Calculated properties

## LiYSSe in R3m
DFT-LDA results
cell volume per atom: 20.2 Å³ per atom

## Hf2TaVS4Se4 in C2/m
HISS results
largest atomic spin magnetic moment: 1.893 Bohr magnetons